{"compound": "NaSbS2 (sodium antimony disulfide)", "space_group": "C2/m", "system": "V_S^0", "method": "DFT (r2SCAN)", "ΔM_tot per vacancy [μ_B]": 0.00}
{"compound": "N3 Ti1 Zr2", "space_group": "Immm", "system": "V_N^0", "method": "DFT (r2SCAN)", "ΔM_tot per vacancy [μ_B]": 0.00}
{"compound": "O11 V6", "space_group": "P-1", "system": "v_V^0", "method": "r2SCAN+U", "ΔM_tot per vacancy [μ_B]": -5}
{"compound": "Ti3SnO8", "space_group": "Cmmm", "system": "neutral Ti vacancy", "method": "DFT (r2SCAN)", "ΔM_tot per vacancy [μ_B]": 0.00}
{"compound": "Ag3 Te3 Y1", "space_group": "R-3", "system": "V_Ag^0", "method": "r2SCAN+rVV10", "ΔM_tot per vacancy [μ_B]": 0.00}
{"compound": "Y3Ni6Si5", "space_group": "Immm", "system": "neutral Ni vacancy", "method": "DFT (r2SCAN)", "ΔM_tot per vacancy [μ_B]": 0.00}
{"compound": "lanthanum stannate pyrochlore", "system": "V_O^0", "method": "r2SCANh", "ΔM_tot per vacancy [μ_B]": 0.00}
{"compound": "Ti(CO3)2 (titanium(IV) carbonate)", "space_group": "P21/c", "system": "V_O^0", "method": "DFT (r2SCAN)", "ΔM_tot per vacancy [μ_B]": 0.00}
{"compound": "In2TeO6", "space_group": "P321", "system": "neutral O vacancy", "method": "DFT (r2SCAN)", "ΔM_tot per vacancy [μ_B]": 0.00}
{"compound": "CdInPS", "space_group": "R3m", "system": "neutral S vacancy", "method": "r2SCAN+rVV10", "ΔM_tot per vacancy [μ_B]": 0.00}
{"compound": "urusovite (CuAlO(AsO4))", "system": "V_O^0", "method": "DFT (r2SCAN)", "ΔM_tot per vacancy [μ_B]": 0.00}
{"compound": "Ge1 Te4 Zn2", "space_group": "I-42m", "system": "V_Te^0", "method": "r2SCAN+rVV10", "ΔM_tot per vacancy [μ_B]": 0.00}
{"compound": "ScIn3S6", "space_group": "R3", "system": "neutral Sc vacancy", "method": "r2SCAN+rVV10", "ΔM_tot per vacancy [μ_B]": 1}
{"compound": "Cd1 Mg1 Mn1 O12 Ti4 Zn1", "space_group": "P1", "system": "V_Ti^0", "method": "r2SCAN+U", "ΔM_tot per vacancy [μ_B]": 0.00}
{"compound": "Nb3SiN", "space_group": "Cmcm", "system": "neutral N vacancy", "method": "DFT (r2SCAN)", "ΔM_tot per vacancy [μ_B]": 0.00}
{"compound": "double perovskite NiMnSc2O6", "system": "V_Mn^0", "method": "r2SCAN+U", "ΔM_tot per vacancy [μ_B]": -7}
{"compound": "FeTiO3", "space_group": "Cc", "system": "neutral O vacancy", "method": "r2SCAN+U", "ΔM_tot per vacancy [μ_B]": 0.00}
{"compound": "In3 Pt4 Sr2", "space_group": "Cmce", "system": "V_Sr^0", "method": "DFT (r2SCAN)", "ΔM_tot per vacancy [μ_B]": 0.00}
{"compound": "As3 Br1 Hg2", "space_group": "C2/c", "system": "V_Br^0", "method": "DFT (r2SCAN)", "ΔM_tot per vacancy [μ_B]": 0.00}
{"compound": "Hf1 N5 Zr5", "space_group": "C2/m", "system": "V_N^0", "method": "DFT (r2SCAN)", "ΔM_tot per vacancy [μ_B]": 0.00}
{"compound": "Hf2Co3Ni4", "space_group": "C2/m", "system": "neutral Co vacancy", "method": "DFT (r2SCAN)", "ΔM_tot per vacancy [μ_B]": 0.87}
{"compound": "Hf15 O32 Si1", "space_group": "P1", "system": "V_O^0", "method": "DFT (r2SCAN)", "ΔM_tot per vacancy [μ_B]": 0.00}
{"compound": "SrSc2S4", "space_group": "Pnma", "system": "neutral S vacancy", "method": "DFT (r2SCAN)", "ΔM_tot per vacancy [μ_B]": 0.90}
{"compound": "La4Ir6O19", "space_group": "I23", "system": "neutral O vacancy", "method": "DFT (r2SCAN)", "ΔM_tot per vacancy [μ_B]": -2}
{"compound": "Ca1 Rh3 Si2", "space_group": "P6/mmm", "system": "V_Rh^0", "method": "DFT (r2SCAN)", "ΔM_tot per vacancy [μ_B]": 0.00}
{"compound": "layered perovskite K2SrTa2O7", "system": "V_O^0", "method": "DFT (r2SCAN)", "ΔM_tot per vacancy [μ_B]": 0.00}
{"compound": "Hf2Nb2C3", "space_group": "R-3m", "system": "neutral C vacancy", "method": "DFT (r2SCAN)", "ΔM_tot per vacancy [μ_B]": 0.00}
{"compound": "Ir2 Mn1 Ti1", "space_group": "P4/mmm", "system": "V_Mn^0", "method": "DFT (r2SCAN)", "ΔM_tot per vacancy [μ_B]": 4.43}
{"compound": "TlHg3Se2", "space_group": "C2/m", "system": "neutral Se vacancy", "method": "r2SCAN+rVV10", "ΔM_tot per vacancy [μ_B]": 0.00}
{"compound": "Ir2 Pb1 Tb2", "space_group": "C2/c", "system": "V_Tb^0", "method": "DFT (r2SCAN)", "remark": "4f moments left out", "ΔM_tot per vacancy [μ_B]": 0.00}
{"compound": "Ag3 Ge2 P6 Sn3", "space_group": "I-43m", "system": "V_Ag^0", "method": "DFT (r2SCAN)", "ΔM_tot per vacancy [μ_B]": 0.00}
{"compound": "Cu1 Ga1 Mg2 Se4", "space_group": "Pmn21", "system": "V_Ga^0", "method": "r2SCAN+rVV10", "ΔM_tot per vacancy [μ_B]": 2.96}